With r2SCAN ΔSCF on r2SCAN+rVV10 geometries, we obtain for an F atom (bonded to Ge; accepting an H bond from O; one of 4 alike) of intact adsorbed GeF4 on hydroxylated α-Al2O3(0001), with 15.3 bridging OH per nm² (coverage 0.73 per nm²) (remark: not checked against measurements) a F 1s binding energy shift relative to F bonded to Ge in gas-phase GeF₄ of -3.84 eV, an initial-state part of BE(F 1s) − BE(1s of Ge-bonded F in GeF₄ gas) of -2.58 eV and a F 1s core-level shift minus its initial-state part, relative to F bonded to Ge in gas-phase GeF₄ of -1.26 eV.
Calculations on the reaction Si3H8* + Cl* → SiH3SiH2SiH2* + HCl* on Si-terminated hexagonal MoSi2(10-11) with r2SCAN+rVV10//rev-vdW-DF2 (remark: the same calculation in rev-vdW-DF2 missed its lab check; a lower path, on which other bonds change too, may exist) yield an activation barrier from reactants adsorbed at infinite separation of 1.81 eV.
With HSE06, we obtain for C on O's site next to Ga on Si's site in α-quartz SiO2 (P3221) (charge -1, spin 1, about C1 symmetry, nucleus: Si with 3 O at 1.62 to 1.63 Å and 1 C at 1.77 Å, 1.77 Å from the atom with the most spin) (remark: the isotropic part lacks core polarization) a Fermi-contact hyperfine coupling a for silicon-29 of 20.8 MHz and an anisotropic HF interaction constant b for ²⁹Si (defined by A∥ = a + 2b) of 2.11 MHz.
With LC-ωPBE-D3(BJ)/SMD//B3LYP-D4, we obtain for the attack of HF₂⁻ in water that breaks the Si-Si bond (SiH₂-SiH₂) of cyclic SiH₂(SiH₂)₄ (an a-Si cluster model) (3 extra explicit H2O, [etchant] = 1 M, associative alternative to the lowest pathway found) (remark: this method missed its lab check; rough, as a constrained structure stands in for a saddle) a ΔG‡ at 25 °C (maximum rise in G from the reactants or any prior minimum) of 105.0 kJ mol⁻¹.